Task: estimate the PBEsol result for a neutral Ga interstitial in Ga2Al3AsSb4 in Cm (30-atom cell) (remark: doubtful: the moment doesn't fit the electron count, so bands are partly filled on this k-mesh).
Answer: net magnetic moment of the simulation cell (spin only) 0.546 Bohr magnetons and maximum spin magnetic moment on a single atom 0.020 Bohr magnetons

Task: estimate the PBEsol result for the point defect Fe_Co in Co2HfSi2 in I4/mmm (25% Fe doping).
Answer: a-axis length 3.720 Å, lattice parameter c 9.415 Å, average distance from the dopant site to its 4 nearest neighbors 2.205 Å and ΔV/V (per-atom volumes) 0.546 %

Q: What does HSE06 give for an atomically thin sheet of VReS4?
A: The theoretical electronic band gap is 1.73 eV.

Task: estimate the WC result for the point defect O_N (site 3 of 3) in Zr6CN5 in Cmmm (20% O doping).
Answer: density of states within about 0.4 eV of the Fermi energy 0.340 states/eV per atom